twin boundary on the (21-33) plane of hcp Ti | r2SCAN (remark: a lower structure may exist; may depend on the cell's size) | shortest titanium-titanium distance: 2.55 Å